Within r2SCAN+U+rVV10 shifted to the HSE06 gap, FeBAs2O6 in C2/c is found to have a direct absorption onset at α = 1 μm⁻¹ of 3.26 eV, a computed blueshift of the absorption onset from the bandgap of 0.09 eV, a direct absorption onset at α = 10 μm⁻¹ of 4.11 eV, an α_dir(589 nm) of 0.00 per μm and an ideal solar cell efficiency for a 0.5 μm thick absorber with direct absorption only of 2.3 %. Within r2SCAN shifted to the HSE06 gap, Na2HgF4 in I4_1/amd is found to have a direct absorption onset at α = 1 μm⁻¹ of 4.68 eV, a computed blueshift of the absorption onset from the bandgap of 0.57 eV, a direct absorption onset at α = 10 μm⁻¹ of 5.71 eV, an α_dir(589 nm) of 0.00 per μm and an ideal solar cell efficiency for a 0.5 μm thick absorber with direct absorption only of 0.0 %. Within r2SCAN+rVV10 shifted to the HSE06 gap, Rb3Mg2PaSe6 in C2/m is found to have a direct absorption onset at α = 1 μm⁻¹ of 3.11 eV, a computed blueshift of the absorption onset from the bandgap of 0.26 eV, a direct absorption onset at α = 10 μm⁻¹ of 3.29 eV, an α_dir(589 nm) of 0.00 per μm and an ideal solar cell efficiency for a 0.5 μm thick absorber with direct absorption only of 3.4 %. Within r2SCAN shifted to the HSE06 gap, Li5PaO5 in C2/m is found to have a direct absorption onset at α = 1 μm⁻¹ of 5.24 eV, a computed blueshift of the absorption onset from the bandgap of 0.25 eV, a direct absorption onset at α = 10 μm⁻¹ of 6.04 eV, an α_dir(589 nm) of 0.00 per μm and an ideal solar cell efficiency for a 0.5 μm thick absorber with direct absorption only of 0.0 %. K3Tl2AgCl6 in C2/m was studied in r2SCAN+rVV10 shifted to the HSE06 gap, where its direct absorption onset at α = 1 μm⁻¹ equals 4.80 eV, its computed blueshift of the absorption onset from the bandgap equals 0.13 eV, its direct absorption onset at α = 10 μm⁻¹ equals 5.28 eV, its α_dir(589 nm) equals 0.00 per μm and its ideal solar cell efficiency for a 0.5 μm thick absorber with direct absorption only equals 0.0 %. Within r2SCAN shifted to the HSE06 gap, CaBi6O4(AsO4)4 in P-1 is found to have a direct absorption onset at α = 1 μm⁻¹ of 4.85 eV, a computed blueshift of the absorption onset from the bandgap of 0.10 eV, a direct absorption onset at α = 10 μm⁻¹ of 5.07 eV, an α_dir(589 nm) of 0.00 per μm and an ideal solar cell efficiency for a 0.5 μm thick absorber with direct absorption only of 0.0 %. Within r2SCAN+U shifted to the HSE06 gap, MoPO4 in Cmcm is found to have a direct absorption onset at α = 1 μm⁻¹ of 4.05 eV, a computed blueshift of the absorption onset from the bandgap of 0.42 eV, a direct absorption onset at α = 10 μm⁻¹ of 5.13 eV, an α_dir(589 nm) of 0.00 per μm and an ideal solar cell efficiency for a 0.5 μm thick absorber with direct absorption only of 0.0 %. VOF2 (vanadyl difluoride) in Cc was studied in r2SCAN+U shifted to the HSE06 gap, where its direct absorption onset at α = 1 μm⁻¹ equals 3.32 eV, its computed blueshift of the absorption onset from the bandgap equals 0.06 eV, its direct absorption onset at α = 10 μm⁻¹ equals 3.56 eV, its α_dir(589 nm) equals 0.00 per μm and its ideal solar cell efficiency for a 0.5 μm thick absorber with direct absorption only equals 2.1 %. Within r2SCAN+U shifted to the HSE06 gap, Co3V2O8 in Cmc21 is found to have a direct absorption onset at α = 1 μm⁻¹ of 3.41 eV, a computed blueshift of the absorption onset from the bandgap of 0.10 eV, a direct absorption onset at α = 10 μm⁻¹ of 3.57 eV, an α_dir(589 nm) of 0.00 per μm and an ideal solar cell efficiency for a 0.5 μm thick absorber with direct absorption only of 1.7 %. YAc(CN2)3 in R3 was studied in r2SCAN shifted to the HSE06 gap, where its direct absorption onset at α = 1 μm⁻¹ equals 5.13 eV, its computed blueshift of the absorption onset from the bandgap equals 0.18 eV, its direct absorption onset at α = 10 μm⁻¹ equals 5.19 eV, its α_dir(589 nm) equals 0.00 per μm and its ideal solar cell efficiency for a 0.5 μm thick absorber with direct absorption only equals 0.0 %. BaCaMoF7 in P2_1/c was studied in r2SCAN+U shifted to the HSE06 gap, where its direct absorption onset at α = 1 μm⁻¹ equals 6.76 eV, its computed blueshift of the absorption onset from the bandgap equals 2.29 eV, its direct absorption onset at α = 10 μm⁻¹ equals 8.22 eV, its α_dir(589 nm) equals 0.00 per μm and its ideal solar cell efficiency for a 0.5 μm thick absorber with direct absorption only equals 0.0 %. Within r2SCAN shifted to the HSE06 gap, SrSbO2Cl in Cmcm is found to have a direct absorption onset at α = 1 μm⁻¹ of 4.94 eV, a computed blueshift of the absorption onset from the bandgap of 0.73 eV, a direct absorption onset at α = 10 μm⁻¹ of 5.33 eV, an α_dir(589 nm) of 0.00 per μm and an ideal solar cell efficiency for a 0.5 μm thick absorber with direct absorption only of 0.0 %.